amorphous In-Zn-O with In:Zn = 1:2, 12 O atoms (those within 4 Å of the defect) at an O vacancy holding one H (charge +1; as H on metal; the missing O was bonded to 2 In and 2 Zn; nearest metals Zn at 1.9 Å, In at 2.1 Å, In at 2.2 Å, Zn at 2.7 Å and Zn at 3.4 Å) / DFT-r2SCAN (remark: not checked against measurements; a learned potential made the glass; includes a lasting rearrangement of the glass; without the cell's charged background, about 0.2 eV higher per unit of positive charge) / mean O 1s ΔBE (initial state, same atoms, defective minus defect-free) -0.07 eV
a free-standing (111) film of 5 cation layers cut from polar orthorhombic (Pca21) HfO2, polar axis c, with 4 × (O replaced by 2 F) on each face per 45 Å² cell / r²SCAN on r²SCAN+rVV10 geometries (remark: not checked against measurements) / vacuum level offset ΔE_vac (positive polar face minus negative polar face) -0.51 eV
ordered Mg0.75Cd0.25Te in P-43m, nickel-for-cadmium substitution (Ni_Cd), atomically ordered alloy / DD-RSH-CAM (remark: this method missed its lab check on levels) / free-to-bound emission linewidth at 300 K (hole capture in charge state -1) 0.25 eV
the reaction Al(CH3)3* + WOF4* → Al(CH3)3F* + WOF3* on W(110) / rev-vdW-DF2 (remark: this method missed its lab check; further bonds break past the saddle) / activation energy Ea (reference: reactants adsorbed separately) 0.21 eV
hexagonal La2O3 in P-3m1, Sb on La's site, net spin 0 μB at charge +2 and 1 μB at charge +1, in a metastable form at charge +1 / DFT-r2SCAN (remark: one charge is never the lowest (negative U); the host also self-traps holes; such energies were too low in their lab check) / vertical optical emission energy, defect to valence band, charge +1 before capture 0.29 eV
hydroxylated α-cristobalite SiO2(101) (single silanols, 4.9 OH/nm²), band of the O-H stretch of weakly hydrogen-bonded OH bonded to Si (the higher in wavenumber of 2 such; 2 modes per cell) at the reacting site before the step O-H* + Mo(NtBu)2(NMe2)2 → O-Mo(NtBu)2(NMe2)* + HNMe2, cell area 1.6 nm² / rev-vdW-DF2 / ⟨d⟩ of the stretching bonds 0.976 angstrom
the reaction Al(N(CH3)2)* → Al* + N(CH3)2* on Al/Ru-terminated RuAl(110) / RPBE//rev-vdW-DF2 / activation energy from the adsorbed reactant 1.43 eV
the aqueous conversion of [La(C2H3O2)2(H2O)5]⁺ (capped square antiprismatic, singlet, ligand bound by 4 carboxyl O) to [La(C2H3O2)2(H2O)7]⁺ (tricapped trigonal prismatic, singlet, ligand bound by 2 carboxyl O), balanced by liquid water; ligand, in any protonation state: acetate / ωB97M-V/SMD//B3LYP-D4 with 12 explicit outer waters and a learned potential's vibrations (remark: not checked against measurements; unsure by about 10 kJ/mol) / Gibbs energy change under standard-state conditions at 25 °C 18.0 kJ mol⁻¹
Zn at the Σ27 (115) symmetric tilt grain boundary (tilt axis [1-10]) in fcc Cu, solute coverage of one atom per 1.00 nm² / DFT-PBEsol (remark: only its sign in r2SCAN was checked against measurements) / solute-induced change in the work of separation per solute atom in the Rice-Wang model, lowest-energy site on either fracture surface (negative = embrittling) -0.24 eV
heavily Si-doped GaAlAs2 (P-4m2) with 3.12% substitution on the As sublattice (6.8×10²⁰ cm⁻³), ordered alloy, neutral dopants in a periodic supercell, undoped r2SCAN lattice parameters, without SOC / HSE06 on r²SCAN geometries (remark: not checked against measurements) / hole–dopant scattering potential (rms matrix element × cell volume) for states 0.55 Å⁻¹ apart and 0.21 eV from the band edge 12 eV Å³
reaction Rh(acac)(cod)* → Rh(cyclo[CH2CH2CHCHCH2CHCHCH])(acac)* + H* on Rh(211) precovered with 11.2 H per nm², 1.78 nm² cell, acac: acetylacetonate, cod: 1,5-cyclooctadiene / rev-vdW-DF2 / C-H bond length in the transition state (breaking bond) 1.55 angstrom / absolute value of the transition-state imaginary frequency, frozen slab 626 cm⁻¹ / q_Bader(ads) at the TS -0.07 e / ZPE difference between transition state and initial state -0.13 eV
gaseous TaO, name: tantalum monoxide / binary-encounter-Bethe (BEB) theory on G0W0 levels//ωB97X-D3(BJ) (remark: not checked against measurements) / total cross section for ionization by electron impact at 8 eV 0.0506 Å² / total cross section for ionization by electron impact at 10 eV 0.851 Å² / total cross section for ionization by electron impact at 12 eV 1.65 Å² / total cross section for ionization by electron impact at 15 eV 2.92 Å² / total cross section for ionization by electron impact at 20 eV 4.61 Å² / total cross section for ionization by electron impact at 30 eV 6.37 Å²
Ru(0001) with one hcp-bound O atom per four top-layer Ru atoms (2×2 periodicity), C atom (bonded to O and 3 C; one of 4 alike) of intact adsorbed Hf(OtBu)4, θ = 0.57 nm⁻² / RPBE ΔSCF on r²SCAN+rVV10 geometries (remark: not checked against measurements; a bond of the surface opens) / core-level C 1s binding-energy shift (relative to C bonded to O and 3 C in gaseous Hf(OtBu)4, after adding the adsorbate-free surface's work function) -0.43 eV
a Se vacancy with added Cl near the interface of amorphous HfO2 on monolayer WSe2, 1.6 Å into the monolayer WSe2 from interface 1 / TASK (remark: one site in one model; a metastable level in HSE06; its depth differs with its charge; the same calculation in HSE06 missed its lab check) / thermodynamic charge transition level ε(0/-1) relative to the valence band maximum of monolayer WSe2 1.02 eV
the first intermediate in the aqueous cleavage of the Mo-O bond of MoO2(OH)-OMoO2OH (a cluster model of MoO3) by two HF, 3 further explicit waters, etchant at 1 mol/L, its parts already together, a path on which the metal first binds the new group; at this point: with the bond whole and a new group other than water on the metal / ωB97M-V/SMD//B3LYP-D4 / Wiberg bond index of the Mo–O bond to the leaving group 0.78
N/1T-ZrS2 monolayer (single adatom) / rev-vdW-DF2 (remark: not checked against measurements; the adatom is metastable, as it's lower once it enters or rearranges the surface) / adsorption energy referenced to the isolated gas-phase atom (negative if bound) -2.290 eV
a free-standing (0001) film of 7 cation layers cut from wurtzite (P63mc) GaN, 2×2 cell, with 3 × (OH⁻ added on the positive face and H⁺ added on the negative face), doped with 1 In for Ga per 35 Å² cell, dopants in the outermost cation layer at the polarization's negative face / r²SCAN+rVV10 (remark: not checked against measurements) / solution energy (taking up wurtzite InN and giving off wurtzite GaN) 0.526 eV per In
amorphous In-Ga-Zn oxide (In:Ga:Zn = 5:1:6), O atom (bonded to 3 In and 1 Zn; 2.63 Å from the defect) at an O vacancy holding two H (charge +2; as one H on metal and a hydroxyl; the missing O was bonded to 4 Zn; nearest metals Zn at 1.9 Å, Zn at 1.9 Å, Zn at 2.0 Å, Zn at 2.0 Å and Ga at 3.6 Å) / HSE06 on r²SCAN geometries (remark: such values missed their lab check; a learned potential made the glass) / oxygen-17 quadrupolar coupling C_Q 4.28 MHz
gaseous SbF, name: antimony monofluoride / binary-encounter-Bethe (BEB) theory on G0W0 levels//ωB97X-D3(BJ) (remark: not checked against measurements) / total cross section for ionization by electron impact at 10 eV 0.271 Å² / total cross section for ionization by electron impact at 12 eV 0.762 Å² / total cross section for ionization by electron impact at 15 eV 1.46 Å² / total cross section for ionization by electron impact at 20 eV 2.72 Å² / total cross section for ionization by electron impact at 30 eV 4.33 Å² / total cross section for ionization by electron impact at 50 eV 5.45 Å²
single H substituting for one O in amorphous Ga–Sn oxide of composition Ga:Sn = 1:1 / DFT-HSE06 (remark: a learned potential made the glass; not checked against measurements) / site-to-site standard deviation of the H incorporation energy into the vacancy from H2 gas, per H, q = 0 (empty) and q = +1 (filled), EF at the CBM 0.55 eV / site-to-site standard deviation of the H incorporation energy into the vacancy from H2 gas, per H, q = +2 (empty) and q = +1 (filled), EF at the CBM 0.66 eV
As dangling bond (back-bonded to two Ga and one In) near the Al2O3/In0.5Ga0.5As(110) interface, 1.0 Å into the In0.5Ga0.5As from interface 1, the upper (110) face of In0.5Ga0.5As against Al2O3, total charge 0, reaction: As• + NH3 → As-NH2 + H / RPBE (remark: one path at one site in one model; the released atom ends up bonded, not free; an end point may not be fully relaxed; more than one step, with one saddle converged; not checked against measurements) / ETS − EFS 0.73 eV
additional rhodium atom in the amorphous MgAl2O4 matrix, charge +2 e, most stable site in each amorphous cell, cell-averaged / DFT-r2SCAN (remark: this method missed its lab check; a learned potential made the glass) / separation of the rhodium atom from its closest neighbor 2.02 angstrom
a 6-layer stack of WS2 in AbA BcB CaC BcB AbA BcB stacking, sites lettered from the bottom, anions in capitals / r²SCAN+rVV10 (remark: not checked against measurements) / average electrostatic potential at the atoms of layer 5 relative to those of layer 4 (layers numbered from the bottom) 54.5 mV / upward e⁻ transfer (layer 4 → layer 5) -1.72 ×10¹² cm⁻² / average electrostatic potential at the atoms of layer 6 relative to those of layer 5 (layers numbered from the bottom) -60.4 mV / upward e⁻ transfer (layer 5 → layer 6) 1.72 ×10¹² cm⁻²
rutile tin(IV) oxide, sulfur-for-oxygen substitution (S_O), charge +1, spin 1/2, about C2v symmetry, nucleus: Sn with 5 O at 1.96 to 2.10 Å and 1 S at 2.40 Å, 2.4 Å from the atom with the most spin, mean of 2 alike / DFT-HSE06 (remark: this charge is never the stable one; the isotropic part lacks core polarization) / A(¹¹⁹Sn) principal value (smallest in magnitude) 122 MHz / intermediate-magnitude principal value of the ¹¹⁹Sn hyperfine tensor 129 MHz / largest-magnitude ¹¹⁹Sn A-tensor principal component 142 MHz